Calculated properties

Cl-doped Σ11 (113)[1-10] symmetric tilt grain boundary in fcc Au, Γ = 1/0.71 atoms/nm² / DFT (r2SCAN) (remark: this method missed its lab check) / minimum segregation energy over all sites, relative to a substitutional site in bulk Au (negative if bound) -0.36 eV